First-principles data

HSE gives NaDyS2 in R-3m a density of states within about 0.2 eV of the Fermi level of 0.677 states/eV per atom, a spin polarisation near the Fermi level of -100 % and a largest spin moment on one atom of 4.910 μB. GGA-PBEsol predicts that Co4Mn3Si in I4/mmm has a density of states within about 0.2 eV of the Fermi level of 0.565 states/eV per atom, a spin polarisation near the Fermi level of 94.10 % and a largest spin moment on one atom of 2.822 μB. r²SCAN predicts that CuScSi in P63/mmc has a density of states within about 0.2 eV of the Fermi level of 0.397 states/eV per atom. r²SCAN+D3(BJ) gives ScZrY2P2 in Immm a density of states within about 0.2 eV of the Fermi level of 1.029 states/eV per atom. r²SCAN gives GaRhRuZr in F-43m (shear strain of +2.25% between the [110] and [001] directions) a density of states within about 0.2 eV of the Fermi level of 0.086 states/eV per atom, an energy relative to the unstrained cell of 2.396 meV/atom and a shear stress of 2.192 GPa. GGA-PBEsol predicts that Zn5Mn in Cmmm has a density of states within about 0.2 eV of the Fermi level of 0.420 states/eV per atom, a spin polarisation near the Fermi level of -30.85 %, a shear modulus (Hill average) of 51.91 GPa, a Young's modulus (Hill average) of 134.1 GPa, a largest spin moment on one atom of 2.739 μB and a Poisson's ratio (Hill average) of 0.292. LDA gives Al3Cu4W in P4/mmm a density of states within about 0.2 eV of the Fermi level of 0.277 states/eV per atom. r²SCAN gives L12 Pd3Cr in Pm-3m (remark: not the ground state) a density of states within about 0.2 eV of the Fermi level of 1.368 states/eV per atom, a mean Fermi velocity of 2.725 10⁵ m/s, a spin polarisation near the Fermi level of 50.97 % and a largest spin moment on one atom of 3.445 μB. GGA-PBEsol predicts that TaB in Cmcm (+1.6% biaxial strain in the (001) plane) has a density of states within about 0.2 eV of the Fermi level of 0.227 states/eV per atom, a mean Fermi velocity of 6.339 10⁵ m/s, an energy relative to the unstrained cell of 10.56 meV/atom and a mean in-plane stress, positive in tension of 9.216 GPa. WC predicts that ZnLaSi in P4/nmm (cell parameters taken from LaZnAl) has a density of states within about 0.2 eV of the Fermi level of 0.875 states/eV per atom. WC predicts that Sr2IrCuN2 in Pmmm has a density of states within about 0.2 eV of the Fermi level of 0.285 states/eV per atom. PBEsol+SOC gives LaPt2Mg2 in P4/mmm a density of states within about 0.2 eV of the Fermi level of 0.524 states/eV per atom.